Calculated properties

formula  symmetry  system  functional  calculated energy band gap [eV]
Al2Ga2P3As  Pm  at 1 GPa  GW (G0W0 from PBE)  1.9
rhombohedral ordered AlP0.5As0.5  #160  biaxial ε∥ = +2.4%, (0001) plane  PBE0  2.8